Simulation summary

Crystal & Symmetry & Theory & Result & measured \\
\hline
CdClO₁₅Rb₄V₅ & P4, #75 & r2SCAN shifted to the HSE06 gap & long-wavelength refractive index 1.86; ε_inf 3.47; n at 589 nm 1.92; birefringence in the long-wavelength limit 0.015; birefringence at 589 nm 0.003; Vd 20 & - \\
As₂CaCdNa₂ & Pmc2₁, #26 & r2SCAN shifted to the HSE06 gap & long-wavelength refractive index 3.05; ε_inf 9.31; n at 589 nm 3.56; birefringence in the long-wavelength limit 0.077; birefringence at 589 nm 0.110; photon energy at which the direct absorption coefficient reaches 1 μm⁻¹ 0.98 eV & - \\
AlC₂O₆Tl & R3̄, #148 & r2SCAN shifted to the HSE06 gap & long-wavelength refractive index 1.77; ε_inf 3.14; n at 589 nm 1.80; birefringence in the long-wavelength limit 0.148; birefringence at 589 nm 0.161; Vd 38 & - \\
Cs3KAu2As2 & Pm & r2SCAN+rVV10 shifted to the HSE06 gap & long-wavelength refractive index 2.64; ε_inf 6.99; n at 589 nm 3.32; birefringence in the long-wavelength limit 0.460; birefringence at 589 nm 1.049; photon energy at which the direct absorption coefficient reaches 1 μm⁻¹ 1.59 eV & - \\
AlLuO₃ & Pnma, #62 & r2SCAN shifted to the HSE06 gap & long-wavelength refractive index 1.92; ε_inf 3.69; n at 589 nm 1.94; birefringence in the long-wavelength limit 0.030; birefringence at 589 nm 0.032; Vd 65 & refractive index = 1.94 (298 K, Ce-activated) \\
As₂NbO₈Tl & P3̄m1, #164 & r2SCAN shifted to the HSE06 gap & long-wavelength refractive index 1.88; ε_inf 3.53; n at 589 nm 1.93; birefringence in the long-wavelength limit 0.038; birefringence at 589 nm 0.037; Vd 24 & - \\
CaGeIrO₆ & P3̄1c, #163 & r2SCAN shifted to the HSE06 gap & long-wavelength refractive index 2.43; ε_inf 5.91; n at 589 nm 3.28; birefringence in the long-wavelength limit 0.406; birefringence at 589 nm 1.735; photon energy at which the direct absorption coefficient reaches 1 μm⁻¹ 1.90 eV & - \\
F₁₈Sb₃Tl & P3̄, #147 & r2SCAN+rVV10 shifted to the HSE06 gap & long-wavelength refractive index 1.49; ε_inf 2.23; n at 589 nm 1.51; birefringence in the long-wavelength limit 0.007; birefringence at 589 nm 0.008; Vd 53 & - \\
PtSbSi & Pbca, #61 & r2SCAN shifted to the HSE06 gap & long-wavelength refractive index 4.91; ε_inf 24.1; n at 589 nm 5.29; birefringence in the long-wavelength limit 0.368; birefringence at 589 nm 1.160; photon energy at which the direct absorption coefficient reaches 1 μm⁻¹ 0.97 eV & - \\
Li2PdP4O12 & P-1 & r2SCAN shifted to the HSE06 gap & long-wavelength refractive index 1.64; ε_inf 2.68; n at 589 nm 1.66; birefringence in the long-wavelength limit 0.129; birefringence at 589 nm 0.145; Vd 47 & - \\
Ba2GeTe5 & Cm & r2SCAN+rVV10 shifted to the HSE06 gap & long-wavelength refractive index 3.15; ε_inf 9.94; n at 589 nm 3.22; birefringence in the long-wavelength limit 0.827; birefringence at 589 nm 0.914; photon energy at which the direct absorption coefficient reaches 1 μm⁻¹ 0.91 eV & - \\
Cs6Dy21S34Cl & C2/m & r2SCAN+rVV10 shifted to the HSE06 gap & long-wavelength refractive index 2.27; ε_inf 5.13; n at 589 nm 2.39; birefringence in the long-wavelength limit 0.009; birefringence at 589 nm 0.012; Vd 12 & - \\